crystal, space group, experiment, functional, remark, formation enthalpy [eV per atom]
AlTi3, P63/mmc, formation enthalpy = -100.4 kJ/mol (300 K), MACE-MPA-0+D3(BJ) (machine-learned potential), -, -0.3
HgGdAsO, P4/nmm, -, MACE-MPA-0 (machine-learned potential), -, -1.6
AgSc4AlSe8, P-42m, -, MACE-MPA-0+D3(BJ) (machine-learned potential), -, -1.1
TaNi2YO6, R3, -, DFT-PBEsol, -, -2.2
Ga6N2P3As, P3m1, -, PET-OMAD-S (machine-learned potential), -, -0.2
rock salt InN, -, InN (P63mc): formation enthalpy = -4.2 kcal/mol (298 K), RPA@r2SCAN, -, 0.1
Sn3SeS3Te2, P3m1, -, DFT (LDA), doubtful: it includes the strain energy of another functional's geometry, -0.3
CdMg4S2Se3, Imm2, -, hybrid DFT (HSE06), -, -1.3
Cr3As, Pm-3n, -, rSCAN, doubtful: it includes the strain energy of another functional's geometry, 0.1
Sn5InAg, P4/mmm, -, PET-MAD-S 1.6 (machine-learned potential), -, 0.2
Pt2Si3, P63/mmc, -, DFT (LDA), -, -0.5
MgAgScSe3, Cm, -, DFT (r2SCAN), -, -1.2
ZnGeF6, P-31c, -, DFT (r2SCAN), -, -2.6
InFeHf2, P4/mmm, -, DFT-PBEsol, -, -0.3
Ni6Mn, C2/m, -, hybrid DFT (HSE06), doubtful: it includes the strain energy of another functional's geometry, -0.1
CoNi4Cu2, C2/m, -, hybrid DFT (HSE06), doubtful: the cell isn't fully relaxed, -0.1
Ga6Ba4O12S, I-43m, -, SevenNet-l3i5+D3(BJ) (machine-learned potential), -, -2.2
In3Ir2RuSc3, P-62m, -, MS-PBEl, doubtful: it includes the strain energy of another functional's geometry, -0.6
GeGaSbSe, P3m1, -, BLYP+D3, doubtful: it relaxed to a cell whose proportions differ from the given one's by over 8%, -0.3
Sn2Ba, P6/mmm, -, hybrid DFT (HSE06), doubtful: it includes the strain energy of another functional's geometry, -0.5
TaAl2, Fddd, -, RPA@r2SCAN, -, -0.1
VNiO4, C2/m, -, hybrid DFT (HSE06), doubtful: it includes the strain energy of another functional's geometry, -1.8
AlNiMnNb, F-43m, -, DFT (r2SCAN), -, -0.2
KCd2InS4, I-42m, -, hybrid DFT (HSE06), -, -0.8
Cr5Ta4Ti, P4/mmm, -, vdW-DF2, doubtful: it includes the strain energy of another functional's geometry, 0.1
AlFe6Ta, P4/mmm, -, LAK, doubtful: it includes the strain energy of another functional's geometry, 0.2
Mn4MgCaO10, Amm2, -, hybrid DFT (HSE06), not the ground state, -1.7
PtZrMoSe6, P3m1, -, MACE-MPA-0 (machine-learned potential), doubtful: it includes the strain energy of another functional's geometry, -0.7
PdRuSi4, R-3m, -, r2SCAN+rVV10, doubtful: it includes the strain energy of another functional's geometry, -0.3
ordered Mg0.125Zn0.875Te, I-42m, -, TM, doubtful: it includes the strain energy of another functional's geometry, -0.4
Cs2NiIClBr2, Pm, -, r2SCAN+rVV10, -, -1.5
RbAgC2, P42/mmc, -, hybrid DFT (HSE06), -, 0.3